compound; space group; system; theory; remark; result
amorphous InGaZnO4 (cooled at 3 K/ps); -; "Zn atom (bonded to 4 O; 3.02 Å from the defect) at interstitial H (charge -1; as H on metal; nearest metals Ga at 1.6 Å, Zn at 2.0 Å, Ga at 2.7 Å, Ga at 2.8 Å and Zn at 3.0 Å)"; DFT (r2SCAN); "not checked against measurements; a learned potential made the glass; usually not the lowest form at this charge; without the cell's charged background, about 0.2 eV higher per unit of positive charge; with the core hole its sign may differ"; "Zn 1s binding energy shift in the initial-state approximation, relative to the Zn mean in the pristine film -0.06 eV; initial-state ΔBE(Zn 1s) vs. the same atom without the defect 0.03 eV"
amorphous Si₃N₄ surface with 4.3 NH₂ nm⁻² and 4.3 NH nm⁻²; -; "reaction N-H* + MoCl5 → N-MoCl4* + HCl at a full inhibitor layer of benzotriazole (bound by benzotriazole + NH2* → C6H4N3* + NH3; 3.4 per nm²), at a gas pressure of 10 Pa, in a 1.16 nm² simulation cell"; transition-state theory on HSE06-D3(BJ)//r²SCAN+rVV10; "not checked against measurements; a higher saddle may lie on the way; an unconfirmed saddle; its edge-sharing tetrahedra may be unusually reactive; one patch of a glass that a learned potential made; the slab has a lower form; with estimated vibrations"; log10(k/s⁻¹) from the adsorbed state at 400 °C -8.9
V_O filled by two H in amorphous Ga-Zn-O, Ga:Zn = 1:5; -; -; hybrid DFT (HSE06); "a learned potential made the glass; not checked against measurements; the RPA puts such levels lower in energy"; "site-to-site standard deviation of the +2/0 thermodynamic transition level 0.36 eV; site-to-site variation (standard deviation) of the +2/0 level, after any energetically favorable hop at each charge 0.37 eV"
complexation equilibrium [Fe(C₂H₃O₂)(H₂O)₅]²⁺ + C₂H₃O₂⁻ ⇌ [Fe(C₂H₃O₂)₂(H₂O)₄]⁺ + H₂O in water; -; ligand, in any protonation state: acetate; ωB97M-V/SMD//B3LYP-D4 with 12 explicit outer waters; "this method missed its lab check; the method's mean absolute error on like measurements is 1.8 log units"; "log10 of the complex formation constant at 25 °C 4.0; standard Gibbs energy of reaction (ΔrG°) at 25 °C -23.0 kJ/mol"
the reaction Ru(CH2CHCH2)2(cod)(g) + 7 N2H4(g) → Ru(s) + 14 HCN(g) + 18 H2(g); -; cod: 1,5-cyclooctadiene; r²SCAN+rVV10//rev-vdW-DF2; this method missed its lab check, putting depositions too far uphill; "ΔEel for the reaction 19.61 eV; free energy of reaction, ΔGr, at 200 °C and a partial pressure of 1 bar for each gas -1.58 eV; free energy of reaction, ΔGr, at 300 °C and a partial pressure of 1 bar for each gas -4.99 eV; free energy of reaction, ΔGr, at 400 °C and a partial pressure of 1 bar for each gas -8.44 eV"
otherwise clean Si(001)-2×1 with in-plane strain ε∥ = +3.0%; -; "reaction SiH2* → SiH* + H* (decomposition of an adsorbed fragment; the group's H moves to a surface Si atom that is bonded to its site) bridging neighbouring atoms of two dimers in one row (Si and Si), periodic surface cell, 2.51 nm²"; RPBE//r²SCAN+rVV10; "r2SCAN+rVV10 missed its lab check on barriers; a bare dimer is flat rather than buckled in some state; a state with two lone dangling bonds may have a lower, spin-polarized form; on this stretched face a flat dimer may be lower; the reference surface isn't in its lowest form"; "ΔE‡ (from the start of the path) 0.69 eV; ΔE‡_rev 0.66 eV; overall barrier height, largest energy difference between any state and a later, higher one 0.80 eV"
LuNi₂Si₂; #139; orientation-averaged, single crystal, diffuse surface scattering (p = 0); r²SCAN + a Boltzmann size-effect model; "not checked against measurements; its bulk resistivity comes from a calculation that missed its lab check"; "ρ_film (5 nm, 295 K) 28.0 μΩ-cm; ρ_film (10 nm, 295 K) 22.8 μΩ-cm; ρ_film (20 nm, 295 K) 20.0 μΩ-cm; ρ_film (50 nm, 295 K) 18.4 μΩ-cm"
aqueous cleavage of the Si-O bond of Si(OPO(OH)2)(OSiH3)2-OSiH3 (a cluster model of SiO2) by H3PO4; -; microsolvated by 3 extra waters, 1 mol/L etchant, associative route, not the most favorable path found; ωB97M-V/SMD//B3LYP-D4; this method missed its lab check; ΔG‡(25 °C, largest rise from reactants or any earlier minimum) 45.7 kJ/mol
bare Ge(100), with buckled dimers (p(2×2)); -; C atom (bonded to 2 O and C) of intact adsorbed acetic acid, coverage 0.78 per nm²; r²SCAN ΔSCF on r²SCAN+rVV10 geometries; less sure, as electrons probably drifted into a level that the hole pulls down; C 1s core ionization energy (relative to the vacuum level of the surface with no adsorbate, calibrated using one experimental peak) 293.36 eV
the gas-phase dissociative ionization e⁻ + AlH2Cl → AlH2⁺ + Cl + 2 e⁻; -; -; PBE0-D3(BJ)//ωB97X-D3(BJ); not checked against measurements; thermochemical reaction threshold ΔE(0 K) 12.22 eV
model SiOCH: methylated a-SiO₂, 2.8 Si-CH₃ nm⁻², 1.4 OH nm⁻²; -; 2,2,6,6-tetramethyl-3,5-heptanedione (enol) adsorbed, at a gas pressure of 10 Pa, in a 1.45 nm² simulation cell; transition-state theory on r²SCAN+rVV10; "not checked against measurements; one patch of a glass that a learned potential made; the slab may have a lower form"; lg θeq for molecular adsorption at 250 °C, with no reactions considered -5.3
WF₄(NH₂)⁺ formation from gas-phase WF₅(NH₂) (e⁻ + WF₅(NH₂) → WF₄(NH₂)⁺ + F + 2e⁻); -; -; PBE0-D3(BJ)//ωB97X-D3(BJ); not checked against measurements; thermochemical reaction threshold ΔE(0 K) 12.75 eV
wurtzite AlN; P63mc; B on N's site, charge +4, B relaxed off the site, like an interstitial beside a vacancy, no free-carrier scattering, 1e20 defects/cm³; PBEsol (partly with r²SCAN force constants) + T-matrix and Boltzmann transport; "the same calculation in r2SCAN missed its lab check on dopants that give free carriers; the defect's scattering is probably a little low"; "κ_lat perpendicular to c at 300 K 102 W/m-K; lattice thermal conductivity along the c axis at 300 K 92.5 W/m-K"
rock salt AlN with Zn on 33.3% of the cation sites and V on 16.7% of the cation sites; -; stress-free, one quasi-random Al24Zn16V8N48 cell; r²SCAN+rVV10; not checked against measurements; cell length a 4.158 angstrom
WSe₂ (monolayer); -; recoil ejection of Se from the surface, PKA: outermost Se with 3 Se–W bonds to the surface, E_PKA = 6.259 eV, direction: outward normal, cell: 1.51 nm², temperature: 0 K, one trajectory; r²SCAN molecular dynamics; -; "magnetic moment from the spin density inside the Se's atomic spheres at a simulation time of 14.93 fs 0.00 μ_B; magnetic moment from the spin density inside the Se's atomic spheres at a simulation time of 32.44 fs 0.00 μ_B; magnetic moment from the spin density inside the Se's atomic spheres at a simulation time of 52.03 fs 0.00 μ_B; magnetic moment from the spin density inside the Se's atomic spheres at a simulation time of 86.06 fs 0.97 μ_B; magnetic moment from the spin density inside the Se's atomic spheres at a simulation time of 128.06 fs 1.05 μ_B; magnetic moment from the spin density inside the Se's atomic spheres at a simulation time of 176.06 fs 1.09 μ_B"
bare Cu(111) surface; -; "surface Cu atom (bonded to 9 Cu, and to I of the adsorbate; level with the adsorbate-free surface's top heavy atom; one of 6 alike) beside intact adsorbed ZrI4, adsorbed at a surface density of 1.14 × 10¹⁴ per cm²"; r²SCAN+rVV10; -; "length of the shortest copper–copper bond 2.51 angstrom; Cu-Cu bond length (max) 2.58 angstrom; length of the Cu-I bond to the adsorbed species 2.89 angstrom"
zinc-blende gallium phosphide; -; phosphorus–gallium divacancy (Vac_P–Vac_Ga), charge +2, spin 1, about Cs symmetry, nucleus: P with 3 Ga at 2.35 to 2.36 Å, with the most spin; r²SCAN on HSE06 geometries; -; integrated spin magnetization in the atom's Voronoi volume 0.531 electrons
gas-phase bond fission of RuH(PF₃)₃ yielding Ru(PF₃)₃ + H; -; -; B2GP-PLYP-D3(BJ)//ωB97X-D3(BJ); "not checked against measurements; a ground state's spin is unsure"; bond dissociation energy D_0 2.59 eV
unsupported (010) nanosheet comprising 6 cationic layers of orthorhombic Pca21-HfO₂; -; c-axis polarization, 2 HCl added to each side of the slab, in-plane cell area 26 Å²; r²SCAN+rVV10; not checked against measurements; "γ_surf (mean of both faces, relative to the crystal and free HCl at 0 K) -0.24 J/m^2; energy measured from the monoclinic (P21/c) bulk and a reservoir of free HCl at 0 K -21.9 meV per cation; E(parent bulk) − E(monoclinic P21/c bulk) 44.8 meV per cation; binding energy per adsorbed HCl relative to the pristine film (negative for favorable binding) -2.114 eV"
4H-SiC(0001) with 1 ML of OH (one atop each surface Si); -; HfCl4 adsorbed, simulation cell cross-section 0.98 nm²; ωB97M-V//r²SCAN+rVV10; "not checked against measurements; on the hexagonally stacked one of this polytype's two terraces"; adsorption energy for molecular (undissociated) adsorption, negative if favourable -1.27 eV
Ge–O bond-breaking reaction between the F⁻ ion and Ge(OH)₃-OH under aqueous conditions; -; 3 additional explicit water molecules, 1 M etchant, associative mechanism; DLPNO-CCSD(T)/CBS//B3LYP-D4 plus ωB97M-V/SMD solvation; this method missed its lab check; "Gibbs free energy of association of the separated reactants into the reactant complex at 25 °C 19.1 kJ/mol; Gibbs energy of activation Δ‡G for TS1 measured from the isolated reactants (formation of the Ge-F bond, 25 °C) 32.2 kJ/mol; relative Gibbs energy of intermediate 1 (adduct, 25 °C, separated reactants = 0) 21.8 kJ/mol; ΔG(IM2) relative to isolated reactants (adduct, T = 25 °C) 83.8 kJ/mol; Gibbs energy ΔG at 25 °C of transition state 3 (germanium–oxygen bond cleavage accompanied by hydrogen transfer) referenced to infinitely separated reactants 82.8 kJ/mol; G_rel of the product complex (25 °C, reference: infinitely separated reactants) 21.3 kJ/mol"
water interstitial (H2O or 2 OH) in amorphous In-Ga-Zn oxide of atomic ratio In:Ga:Zn = 1:3:6; -; charge 0, as two hydroxyls, with O bonded to Zn at 1.95 Å, Zn at 1.99 Å, Ga at 2.29 Å, and O bonded to Zn at 1.95 Å, Zn at 2.02 Å; DFT (r2SCAN); a learned potential made the glass; "wavenumber of the highest harmonic normal mode of the defect in a frozen host 3660 1/cm; mean atoms-in-molecules (AIM) charge of that oxygen -1.27 e"
surface reaction Ir(C₂H₄)(ads) → Ir(ads) + C₂H₄(ads) on Ir(111) (I precoverage 3.9 nm⁻²); -; cell cross-section 1.03 nm^2; RPBE//rev-vdW-DF2; "the clean surface was searched harder than the layer; DFT didn't follow the whole path"; transition-state energy relative to that on the clean surface, both referenced to the gas phase 0.34 eV
a-SiO₂ (1 OH per 6 Si, Si₃₆O₇₅H₆ supercell); -; reaction Si-O + H2O → Si-OH + H-O of one molecule with one Si-O bond, transition state for one 1.64 Å Si–O bond chosen for a low TS energy, attacked Si bonded to 4 O, leaving O bonded to 2 Si with a bond angle of 120°; r²SCAN+rVV10; the glass is a bond-switching model; "imaginary vibrational frequency with the remaining glass atoms frozen 742 1/cm; distance between the attacked Si and the leaving O 2.06 angstrom; internuclear distance r between the attacked silicon and the oxygen of the attacking molecule 1.72 angstrom; separation of the migrating hydrogen from the molecule-derived oxygen 1.11 angstrom; d(O_leaving–H_transferred) 1.31 angstrom"
Si2N2O; Cmc21; Zn on Si's site, net spin 1 μB at charge -1 and 0 μB at charge -2; DD-r²SCAN; such values missed their lab check; "relaxation energy in charge state -1, from the equilibrium geometry of charge state -2 1.02 eV; SHR in charge state -1, from the geometry of charge state -2 17; effective phonon energy at charge -1, -1/-2 configuration coordinate 52 meV; relaxation energy in charge state -2, from the equilibrium geometry of charge state -1 1.15 eV; SHR in charge state -2, from the geometry of charge state -1 17; effective phonon energy at charge -2, -1/-2 configuration coordinate 58 meV"
gas-phase reaction WBr4 + SiH4 → WHBr3 + SiH3Br; -; -; ωB97M-V//PBE0-D3(BJ); not checked against measurements; "enthalpy change of the reaction at 298 K 28.8 kJ/mol; free energy change ΔG for the reaction at 298 K, 1 bar 18 kJ/mol; free energy change ΔG for the reaction at 500 K, 1 bar 9 kJ/mol; free energy change ΔG for the reaction at 700 K, 1 bar 0.0 kJ/mol"
in-layer Hf interstitial defect in free-standing ML 1T-HfSe₂; -; -; dielectric-dependent range-separated hybrid r²SCAN; a further charge may be stable; "stable charge state at midgap Fermi level 2 e; highest accessible stable charge state q 2 e; stable charge state, min. 0.00 e"
Cr_Pt defect in a free-standing 1T-PtSe₂ monolayer; -; -; r²SCAN+rVV10; such values missed their lab check; "ε(1+/0) − Ev -0.20 eV; Ec − ε(1+/0) 1.77 eV; ε(+1/0) − E_vac -6.15 eV; ε(0/1-) − Ev 0.59 eV; Ec − ε(0/1-) 0.98 eV; ε(0/-1) − E_vac -5.36 eV"
rutile (101) TiO₂/HfO₂ SL; -; layers alternately 1 and 1 cation planes thick, stress-free, space group Pc, axes in the ideal rutile setting; DFT-LDA; "not checked against measurements; the cell is polar, so this may be a frozen ferroelectric's response; undoped rutile TiO2 comes out much too soft"; ionic dipole moment per unit volume from formal charges 13.0 μC cm⁻²
t-ZrO₂ (112) slab in vacuum (P42/nmc, 8 cation layers); -; (a, b, c) = (3.6, 3.6, 5.2) Å for indexing, 2:1 F-for-O exchange on both faces, 2 O replaced per face per 37 Å² cell; one-shot HSE06 on r²SCAN+rVV10 orbitals and geometries; "not checked against measurements; the k-mesh can miss a band edge"; "ionization energy averaged over both surfaces 10.25 eV; EA (average of both surfaces) 4.21 eV; calculated band gap (counting any surface states) 6.03 eV"
SiCl2I adsorbed on Si-terminated tetragonal WSi2(112); -; -; RPBE//rev-vdW-DF2; the same calculation in rev-vdW-DF2 missed its lab check; formation energy relative to HCl(g), SiH₄(g), HI(g) and H₂(g) -2.56 eV
near-interface Si dangling bond with three O back-bonds at SiO₂/Si-strained Si₀.₇₅Ge₀.₂₅(001); -; 3.6 Å into the amorphous SiO2 from interface 2, total charge 0, reaction: Si-H + H′2 → Si-H′ + HH′; r²SCAN + transition-state theory with a kT/h prefactor; "one path at one site in one model; the same calculation in HSE06 missed its lab check"; "log10 kf (kf in s⁻¹, ZPE-corrected) at 125 °C -16.5; log10 kf (kf in s⁻¹, ZPE-corrected) at 400 °C -4.3; zero-point-corrected log10 of the reverse reaction rate in s⁻¹ at 125 °C -21.1; zero-point-corrected log10 of the reverse reaction rate in s⁻¹ at 400 °C -7.0"